crystal; symmetry; theory; surface energy [J/m²]
LaSb3S6(001) surface; P21/m; r2SCAN meta-GGA; 0.13
Ni3Se8(10-11) surface; R-3; r2SCAN+rVV10; 0.56
La11LuY12O24(O2)12(100) surface; Cm; r2SCAN meta-GGA; 0.95
TaV2C(11-2) surface; Cm; r2SCAN meta-GGA; 2.23
Ti2Ge3(111) surface; Cmce; r2SCAN meta-GGA; 1.30
LiAl12(101) surface; I4/mmm; r2SCAN meta-GGA; 0.79
Ag2HgGeSe2S2(001) surface; C2; r2SCAN+rVV10; 0.42
YSc5Pd6(216) surface; P4/mmm; r2SCAN meta-GGA; 1.38